Simulation summary

| Crystal | Symmetry | Case | Theory | Remark | Result |
|---|---|---|---|---|---|
| Al4Ga3N7 | #12 | neutral V_Al (site 1 of 2), 42-atom cell, from the pure elements | BEEF-vdW | doubtful: it includes the strain energy of another functional's geometry | formation energy 6.7 eV |
| TiHfGe | #189 | (10-10) surface, 6.1 Å film | BEEF-vdW | - | calculated band gap 0.0 eV |